DFT results

When CsNaZr6Co2P4S4 (R-3m) is calculated with DFT-r2SCAN, the bulk modulus K is 87 GPa.
When CaCdSi2P4 (Pc, no. 7) is calculated with DFT-r2SCAN, the enthalpy of formation is -0.48 eV/atom.
We ran DFT-HSE06 on TlLaMo2O8 (I-4, no. 82) and found that its atomic volume is 15.5 Å³/atom.
When CsTbS2 (R-3m, no. 166) is calculated with r²SCAN+rVV10 (remark: 4f moments left out), the total magnetic moment per atom is 0.00 Bohr magnetons per atom.
We ran DFT-r2SCAN on the (230) surface plane of Cu2HgSiS4 (Pmn21, no. 31) (remark: perhaps lowered by a distortion) and found that its γ_surf is 0.31 J/m^2.
We ran DFT-r2SCAN on ReAl2 (Immm, no. 71) and found that its total magnetic moment per atom is 0.00 Bohr magnetons per atom.
We ran r²SCAN+rVV10 on a neutral missing Se atom in LiScSe2 (R-3m, no. 166) (Se-rich) and found that its defect formation energy is 4.26 eV.
We ran G₀W₀@r²SCAN on Sr4Bi2ScInO12 (P-1, no. 2) (against: water) and found that its calculated electronic energy gap Eg in the G0W0 approximation is 3.33 eV.
We ran r²SCAN+rVV10 on KNaMgSnSe4 (P2/c, no. 13) and found that its enthalpy of formation is -1.11 eV/atom.
We ran the study of doping limits (r²SCAN, against HSE06's band edges) on ZnCN2 (P4122, no. 91) and found that its E_pin(p-type) − E_VBM is 0.69 eV and its n-type doping limit below the CBM is 0.07 eV.
When Mn on Ge's site in beta-cristobalite-type GeO2 (I-42d) is calculated with the study of a defect (r²SCAN, against HSE06's band edges), the E_form (mid-gap Fermi level, growth conditions favoring the defect) is 2.15 eV.
We ran DFT-HSE06 on Si35C37 (P3m1) and found that its total magnetic moment per atom is 0.00 Bohr magnetons per atom.